Within vdW-DF3-opt2, a neutral Rh-site vacancy (next to 4 Pt, 4 Rh and 4 V) in VRh₂Pt (space group Ama2) (32-atom simulation cell, with respect to the elemental phases) (remark: doubtful: it includes the strain energy of another functional's geometry) is found to have an energy of formation of 2.08 eV. A neutral H vacancy in H2ZnSO5 (space group C2/c) (36-atom cell, from the pure elements) was studied in DFT-PBEsol, where its energy of formation equals 3.29 eV. Within TM, the neutral Sr self-interstitial in Sr₄PtPd₅P₆ (space group Immm) (32-atom simulation cell, with respect to the elemental phases) (remark: doubtful: it includes the strain energy of another functional's geometry) is found to have an energy of formation of 3.30 eV. A neutral Fr-site vacancy in FrCdCl₃ (space group Pm-3m) (40-atom simulation cell, with respect to the elemental phases) was studied in DFT-PBEsol, where its energy of formation equals 5.32 eV. Neutral antisite Au on the Pd sublattice (site 2 of 3) in Pd₅AuAl₆ (space group P2/m) (24-atom simulation cell, with respect to the elemental phases) was studied in DFT-HSE06 (remark: doubtful: it includes the strain energy of another functional's geometry), where its energy of formation equals 1.41 eV. A neutral Al-site vacancy (next to 1 As and 3 Sb) in InAl₃AsSb₃ (space group Amm2) (32-atom simulation cell, with respect to the elemental phases) was studied in DFT-PBEsol, where its energy of formation equals 2.66 eV. A neutral interstitial N atom in SrAg₃Al₂ (space group Cmcm) (24-atom simulation cell, with respect to the elemental phases) was studied in DFT-HSE06 (remark: doubtful: it includes the strain energy of another functional's geometry), where its energy of formation equals -0.15 eV. Neutral antisite As on the In sublattice (next to 2 As and 2 P) in InAlPAs (space group Pmm2) (32-atom simulation cell, with respect to the elemental phases) was studied in WC (remark: doubtful: it includes the strain energy of another functional's geometry), where its energy of formation equals 1.72 eV. A neutral Ag-site vacancy in Au₅Ag₄Zn₄ (space group P-1) (26-atom simulation cell, with respect to the elemental phases) was studied in DFT (LDA) (remark: doubtful: it includes the strain energy of another functional's geometry), where its energy of formation equals 1.41 eV. Neutral antisite Pd on the Sr sublattice in SrPd₃P (space group C2/m) (30-atom simulation cell, with respect to the elemental phases) was studied in DFT-r2SCAN, where its energy of formation equals 3.64 eV. Within DFT (LDA), a neutral Te-site vacancy (site 4 of 5) in Ge₆STe₅ (space group Pm) (24-atom simulation cell, with respect to the elemental phases) (remark: doubtful: it includes the strain energy of another functional's geometry) is found to have an energy of formation of 1.96 eV. A neutral Ge-site vacancy (site 3 of 4) in Y₃Mn₂Ge₇ (space group P2/m) (24-atom simulation cell, with respect to the elemental phases) was studied in PET-OMat-S (machine-learned potential), where its energy of formation equals 1.53 eV. A neutral As-site vacancy (next to 3 Al and 1 Ga) in GaAl₃PAs₃ (space group P3m1) (32-atom simulation cell, with respect to the elemental phases) was studied in PBEsol+D3 (remark: doubtful: it includes the strain energy of another functional's geometry), where its energy of formation equals 3.75 eV. A neutral W-on-Ru antisite (site 1 of 3) in Sc4WRu5 (space group P4/mmm) (40-atom cell, from the pure elements) was studied in MACE-MPA-0 (machine-learned potential), where its energy of formation equals 2.35 eV. Within DFT-PBEsol, a neutral Ta-site vacancy (next to 12 Co and 4 Ta) in ordered Ta₀.₇₅Nb₀.₂₅Co₂ (space group P-4m2) (24-atom simulation cell, with respect to the elemental phases) is found to have an energy of formation of 2.93 eV. Within WC, a neutral Se-site vacancy (site 3 of 3) in ordered PbS₀.₆₂₅Se₀.₃₇₅ (space group Pm) (32-atom simulation cell, with respect to the elemental phases) (remark: doubtful: it includes the strain energy of another functional's geometry) is found to have an energy of formation of 2.58 eV.